Simulation summary

## amorphous Ga-Zn oxide (Ga:Zn = 2:1), O atom (bonded to 2 Ga and 1 Zn at 1.82 to 1.98 Å) (the higher in coupling of 2 such), defect-free, quenched sample 3
HSE06 on r²SCAN geometries results
remark: such values missed their lab check; a learned potential made the glass
oxygen-17 quadrupolar coupling C_Q: 5.55 MHz

## amorphous Ga-Zn oxide (Ga:Zn = 5:1), O atom (bonded to 3 Ga; 2.72 Å from the defect) at interstitial H (charge -1; as H on metal; nearest metals Zn at 1.7 Å, Ga at 1.7 Å, Zn at 2.8 Å, Ga at 3.1 Å and Ga at 3.1 Å)
r2SCAN results
remark: such values missed their lab check; a learned potential made the glass; usually not the lowest form at this charge
oxygen-17 quadrupolar coupling C_Q: 5.44 MHz
ηQ: 0.66

## amorphous In-Zn oxide (In:Zn = 1:3), O atom (bonded to 1 In and 3 Zn; 3.95 Å from the defect) at interstitial H (charge -1; as a hydroxyl; nearest metals Zn at 2.3 Å, Zn at 2.5 Å, Zn at 2.7 Å, In at 2.7 Å and In at 2.7 Å)
r2SCAN results
remark: such values missed their lab check; a learned potential made the glass; it may ionize in a larger cell; metals trap two of the electrons, and in HSE06 such forms are almost never as stable as charge +1
oxygen-17 quadrupolar coupling C_Q: 2.29 MHz
ηQ: 0.43

## amorphous oxide with a metal composition of In:Ga:Zn = 2:3:1, O atom (bonded to 3 In and 1 Zn; 3.32 Å from the defect) at an O vacancy holding one H (charge +1; as H on metal; the missing O was bonded to 3 In; nearest metals In at 2.0 Å, In at 2.1 Å, In at 2.4 Å, Ga at 3.1 Å and Zn at 3.3 Å)
LAK on r²SCAN geometries results
remark: such values missed their lab check; a learned potential made the glass
oxygen-17 quadrupolar coupling C_Q: -2.09 MHz

## amorphous oxide with a metal composition of In:Ga:Zn = 3:1:1, O atom (bonded to 1 In, 1 Ga and 2 Zn; 3.97 Å from the defect) at an O vacancy holding one H (charge -1; as H on metal; the missing O was bonded to 2 In, 1 Ga and 1 Zn; nearest metals Zn at 2.0 Å, Ga at 2.1 Å, In at 2.3 Å, In at 2.5 Å and In at 3.2 Å)
HSE06 on r²SCAN geometries results
remark: such values missed their lab check; a learned potential made the glass; it may ionize in a larger cell; metals trap two of the electrons, and in HSE06 such forms are almost never as stable as charge +1
oxygen-17 quadrupolar coupling C_Q: 2.99 MHz

## amorphous In-Zn oxide (In:Zn = 2:1), O atom (bonded to 3 In and 1 Zn; 2.90 Å from the defect) at interstitial H (charge -1; as H on metal; nearest metals In at 1.9 Å, In at 2.0 Å, In at 2.2 Å, In at 3.0 Å and Zn at 3.3 Å)
HSE06 on r²SCAN geometries results
remark: such values missed their lab check; a learned potential made the glass; usually not the lowest form at this charge; includes a lasting rearrangement of the glass
oxygen-17 quadrupolar coupling C_Q: 0.84 MHz

## amorphous ternary oxide containing indium and gallium in a mole ratio of 1 to 5, O atom (bonded to 3 Ga; to 2 Ga without the defect; 2.30 Å from the defect) at an O vacancy holding one H (charge -1; as H on metal; the missing O was bonded to 3 Ga; nearest metals Ga at 1.6 Å, Ga at 1.8 Å, Ga at 2.5 Å, Ga at 3.4 Å and Ga at 3.6 Å)
HSE06 on r²SCAN geometries results
remark: such values missed their lab check; a learned potential made the glass; metals trap two of the electrons, and in HSE06 such forms are almost never as stable as charge +1
oxygen-17 quadrupolar coupling C_Q: 5.54 MHz

## amorphous ternary oxide containing gallium and zinc in a mole ratio of 1 to 5, O atom (bonded to 4 Zn; 3.79 Å from the defect) at interstitial H (charge -1; as a hydroxyl; nearest metals Zn at 2.3 Å, Zn at 2.5 Å, Zn at 2.8 Å, Zn at 3.0 Å and Zn at 3.4 Å)
r2SCAN results
remark: such values missed their lab check; a learned potential made the glass; metals trap two of the electrons, and in HSE06 such forms are almost never as stable as charge +1; includes a lasting rearrangement of the glass; the sign means little, as η is near 1
oxygen-17 quadrupolar coupling C_Q: 2.77 MHz
ηQ: 0.91